crystal, space group, case, method, result
Cu4P2Sr, #166, -, DFT-r2SCAN, lowest zone-center optical phonon frequency (negative if imaginary) 67.96 cm-1
F6LiNaSn, #149, -, DFT-PBEsol, lowest zone-center optical phonon frequency (negative if imaginary) 102.4 cm-1; one-third of the trace of the high-frequency dielectric tensor 2.155; direction-averaged n(0) 1.468; birefringence (n_e − n_o) 0.005
GeSn, #164, at 2 GPa, vdW-DF3-opt1, lowest zone-center optical phonon frequency (negative if imaginary) 29.42 cm-1
Ag3AuSn2, #164, -, DFT-PBEsol, lowest zone-center optical phonon frequency (negative if imaginary) 27.86 cm-1